DFT results

## H₂O₂/NH₃(aq) oxidation of GeH₃-H (Ge-H bond), 3 more explicit waters, c(etchant) = 1 mol/L, etchant preassembled, oxidation in one step
ωB97M-V/SMD//B3LYP-D4 results
remark: this method missed its lab check; probably too high, as this functional overestimates saddles with a long O-O bond
electronic energy of the transition state relative to the separated reactants (Ge-O forms, H-O forms, Ge-H breaks, O-O breaks and H transfer): 122.6 kJ/mol

## aqueous cleavage of the Hf-O bond of Hf(OH)3-OZr(OH)3 (a cluster model of doped or mixed HfO2) by water, hydrolysis in pure water, 3 additional explicit water molecules
ωB97M-V/SMD//B3LYP-D4 results
remark: this method missed its lab check; includes the metal's uptake of water; the metal may hold too few waters; forms with a further bridge, which can be much lower, were left out
electronic energy of the transition state relative to the separated reactants (Hf-O breaks): -97.7 kJ/mol
electronic energy of the product complex relative to the separated reactants: -113.1 kJ/mol